Within r²SCAN on r²SCAN+rVV10 geometries, the reaction Ta-O + HBr → Ta-Br + H-O of one molecule with one Ta-O bond in Ta<sub>2</sub>O<sub>5</sub> (amorphous) (one representative site, d(Ta–O) = 1.93 Å, ∠Ta–O–Ta = 135°, attacked Ta bound to 5 O, leaving O to 2 Ta) (remark: not checked against measurements; a learned potential made the glass; other bonds change too; the search is unsure in glasses with a metal; includes a lasting rearrangement of the glass) is found to have an energy of the molecule beside the bond before it reacts (relative to the free gas and the empty glass) of 3.10 eV.